Crystal; Case; Method; Remark; Adsorption energy for molecular (undissociated) adsorption, negative if favourable [eV]
amorphous SiO2 with 4.1×10¹⁴ OH/cm²; BCl3 adsorbed, 1.45 nm² supercell; optB88-vdW//r²SCAN+rVV10; "not checked against measurements; one patch of a glass that a learned potential made; the slab has a lower form"; -0.78